With DFT (PBEsol), we obtain for Fe$_3$Pt$_2$Ni (P3m1) an average volume per atom of 12.8 Å3/atom.
Calculations on CsCl-type TiRu with DFT-LDA yield a DOS within ~0.2 eV of E$_F$ of 0.270 states/eV per atom, a ⟨v$_F$⟩ of 7.064 10⁵ m/s, a G$_{VRH}$ of 117.7 GPa, a Young's modulus E in the Hill approximation of 305.1 GPa, an elastic stiffness coefficient c$_{11}$ of 471.5 GPa and an elastic stiffness coefficient c$_{12}$ of 138.4 GPa.
Calculations on GaBSb2 (P-4m2) with RPA@r²SCAN yield an enthalpy of formation of 0.16 eV/atom.
Calculations on MnPt2Al (Cmmm) (+3% biaxial strain in the (010) plane) with hybrid DFT (HSE06) (remark: not the ground state) yield a calculated bandgap of 0.00 eV.
Calculations on Sr2RuFeO6 (C2/m) (+0.5% uniaxial strain along [100]) with DFT (r2SCAN) yield a largest local magnetic moment (spin contribution) of 3.994 Bohr magnetons, an E(ε) − E(0) of 0.217 meV per atom and a σ$_{uniaxial}$ (tensile > 0) of 1.182 GPa.
With DFT (r2SCAN), we obtain for SnHgZnTe3 (I4mm) (at 1 GPa) a DOS within ~0.2 eV of E$_F$ of 0.329 states/eV per atom.
With MS2, we obtain for Ti2MnIn (P4/mmm) an enthalpy of formation of -0.32 eV/atom.
With DFT (PBEsol), we obtain for SrLi$_2$Ni (Cmcm) a K$_0$ of 27 GPa.
Calculations on TaGe (P6$_3$/mmc) with DFT (r2SCAN) yield a crystallographic density D$_x$ of 12.57 g/cm³, a mean nearest-neighbor separation of 2.706 Å, a lattice parameter along the a axis of 3.078 Å, a c lattice constant of 8.165 Å and a minimum nearest-neighbour distance for Ta of 2.706 Å.
Calculations on WCo$_3$Ni$_4$ (I4/mmm) with DFT (PBEsol) yield an average volume per atom of 10.9 Å3/atom.
Calculations on Ca$_4$Zn$_2$Al (R$\bar{3}$m) with hybrid DFT (HSE06) yield a DOS within ~0.2 eV of E$_F$ of 0.569 states/eV per atom.
With SCAN0, we obtain for Mg₆SSeTe₄ (P3m1, No. 156) (+2.25% shear strain between [0001] and [11-20]) a calculated bandgap of 3.63 eV.
With LAK, we obtain for GaAlN$_2$ (P3m1) (P3m1 ordering, 12% unlike pairs) (remark: doubtful: it includes the strain energy of another functional's geometry) an enthalpy of formation of -1.14 eV/atom.
With DFT-LDA, we obtain for InAlAs$_2$ (P3m1) ((11$\bar{2}$0)-plane biaxial strain: -3%) an E(ε) − E(0) of 18.15 meV per atom and a mean in-plane stress (negative in compression) of -3.755 GPa.
With rev-vdW-DF2, we obtain for Cu2MoCl6 (R3) an average volume per atom of 21.8 Å3/atom.
With hybrid DFT (HSE06), we obtain for ScCoBC (Pmc2$_1$) an enthalpy of formation of -0.23 eV/atom.